First-principles data

## r-BN, neutral hydrogen interstitial, 64-atom cell
DFT-LDA results
total spin moment ms of the cell: 0.926 Bohr magnetons
max. atomic spin moment ms: 0.028 Bohr magnetons

## AgH4WNS4 (#82), selenium dopant on a nitrogen site, 1 in 4
rev-vdW-DF2 results
total spin moment ms of the cell: 0.998 Bohr magnetons
max. atomic spin moment ms: 0.257 Bohr magnetons

## PdTl2F6 (#225), tin dopant on a thallium site, 1 in 8
DFT-LDA results
total spin moment ms of the cell: 1 Bohr magnetons
max. atomic spin moment ms: 0.568 Bohr magnetons

## Ca2CdI6 (#12), neutral calcium monovacancy, 27-atom cell
r2SCAN+D3(BJ) results
total spin moment ms of the cell: 2 Bohr magnetons
max. atomic spin moment ms: 0.361 Bohr magnetons

## zinc-blende LiBr, neutral lithium monovacancy, 54-atom cell
r2SCAN+D3(BJ) results
total spin moment ms of the cell: 1 Bohr magnetons
max. atomic spin moment ms: 0.149 Bohr magnetons

## Y2ZrO5 (#15), nitrogen dopant on an oxygen site (site 3 of 3), 1 in 20
TPSS results
total spin moment ms of the cell: 1 Bohr magnetons
max. atomic spin moment ms: 0.527 Bohr magnetons

## CsAlSe2 (#40), silicon dopant on an aluminum site, 1 in 8
DFT (PBEsol) results
total spin moment ms of the cell: 1 Bohr magnetons
max. atomic spin moment ms: 0.218 Bohr magnetons

## alpha-UO3 (P-3m1), P substituting for O (2-fold site), 1 in 27
DFT (PBEsol) results
total spin moment ms of the cell: 1 Bohr magnetons
max. atomic spin moment ms: 0.336 Bohr magnetons

## Ga3Al2BAs6 (#156), germanium dopant on an aluminum site (site 1 of 2), 1 in 6
DFT-LDA results
remark: doubtful
total spin moment ms of the cell: 0.171 Bohr magnetons
max. atomic spin moment ms: 0.024 Bohr magnetons

## double perovskite Sr2AlNbO6, germanium dopant on an aluminum site, 1 in 4
HSE06 hybrid DFT results
remark: doubtful
total spin moment ms of the cell: 0.500 Bohr magnetons
max. atomic spin moment ms: 0.172 Bohr magnetons

## Sr3Lu4O9 (#146), titanium dopant on a lutetium site (site 3 of 4), 1 in 8
DFT (PBEsol) results
total spin moment ms of the cell: 1 Bohr magnetons
max. atomic spin moment ms: 0.635 Bohr magnetons

## Na2AcYS4 (#10), neutral actinium monovacancy, 32-atom cell
HLE16 results
total spin moment ms of the cell: 2.999 Bohr magnetons
max. atomic spin moment ms: 0.366 Bohr magnetons

## Bi2Sb4Se4Te5 (P1), neutral Se-on-Sb antisite (site 2 of 4), 30-atom cell
r2SCAN+D3(BJ)-ATM results
remark: doubtful
total spin moment ms of the cell: 0.000 Bohr magnetons
max. atomic spin moment ms: 0.000 Bohr magnetons

## ScGa4Al3N8 (#8), neutral aluminum monovacancy (site 1 of 3), 32-atom cell
r2SCAN meta-GGA results
remark: doubtful: the cell, or its vacuum, may be too small for this result
total spin moment ms of the cell: 1 Bohr magnetons
max. atomic spin moment ms: 0.316 Bohr magnetons

## ordered SiS0.5Se1.5 (#8), antimony dopant on a silicon site, 12.5% Sb
B3PW91 results
remark: doubtful: the k-mesh, or the interpolation on it, may be too coarse
total spin moment ms of the cell: 0.000 Bohr magnetons
max. atomic spin moment ms: 0.000 Bohr magnetons

## CaMnF6 (R-3), Sn substituting for Ca, 1 in 4
mBEEF results
total spin moment ms of the cell: 14 Bohr magnetons
max. atomic spin moment ms: 3.420 Bohr magnetons

## FeSi-type RuSi (#198), chromium dopant on a ruthenium site, 1 in 16
r2SCAN meta-GGA results
total spin moment ms of the cell: 2 Bohr magnetons
max. atomic spin moment ms: 2.316 Bohr magnetons

## FePO4 (#20), cobalt dopant on an iron site, 1 in 4
DFT (PBEsol) results
remark: not the ground state
total spin moment ms of the cell: 19 Bohr magnetons
max. atomic spin moment ms: 3.756 Bohr magnetons

## Cs3H2Br (P-3m1), Ba substituting for Cs (next to 6 H), 1 in 12
DFT (PBEsol) results
remark: doubtful
total spin moment ms of the cell: 0.445 Bohr magnetons
max. atomic spin moment ms: 0.009 Bohr magnetons

## Mg3IrO6 (R-3), Pt substituting for Ir (site 2 of 2), 1 in 4
r2SCAN+D3(BJ)-ATM results
remark: not the ground state
total spin moment ms of the cell: 7 Bohr magnetons
max. atomic spin moment ms: 1.335 Bohr magnetons

## Sn2TiO4 (#135), hafnium dopant on a tin site, 1 in 8
SCAN results
total spin moment ms of the cell: 2 Bohr magnetons
max. atomic spin moment ms: 0.468 Bohr magnetons

## Zn3S2Se (#119), indium dopant on a zinc site (next to 4 S), 1 in 15
DFT (PBEsol) results
total spin moment ms of the cell: 0.926 Bohr magnetons
max. atomic spin moment ms: 0.205 Bohr magnetons

## 2H delafossite AgAlO2, cobalt dopant on a silver site, 1 in 8
WC results
total spin moment ms of the cell: 2 Bohr magnetons
max. atomic spin moment ms: 1.902 Bohr magnetons

## Sb2AsS2 (#12), chromium dopant on an antimony site (3-fold site), 1 in 12
DFT (PBEsol) results
total spin moment ms of the cell: 3 Bohr magnetons
max. atomic spin moment ms: 3.466 Bohr magnetons